Computed values

DFT-PBEsol run on Ti6ZnSn (P4/mmm), -3% uniaxial strain along [001], other dimensions held finished: density of states within about 0.4 eV of the Fermi level = 1.245 states/eV per atom, energy relative to the unstrained cell = 9.313 meV/atom, uniaxial stress, positive in tension = -4.843 GPa
DFT-PBEsol run on NbMn2Ga (Fm-3m), spins ferromagnetic finished: net moment = 0.50 μB/atom
optB88-vdW run on ordered Si0.5Ge0.375Sn0.125 (#38), at 1 GPa finished: volume = 23.3 Å³/atom
PBEsol+SOC run on Co1 Cu3 Ni12 (#123) finished: density of states within about 0.4 eV of the Fermi level = 1.407 states/eV per atom, largest spin moment on one atom = 1.731 μB, largest orbital moment on one atom, in size = 0.078 μB